DFT results

With r²SCAN+rVV10, we obtain for tetragonal Tl2GeTe5 (P4/mbm) a density of 7.19 g/cm^3, a formation energy with respect to competing phases of -3 meV/atom and an E_coh per atom of 2.85 eV per atom. In experiments on it, the density is 7.34 g/cm³ (tetragonal, X-ray density).
Calculations on monoclinic CaBi3O6 (C2/c) with HSE06 yield a theoretical E_g^dir of 2.14 eV.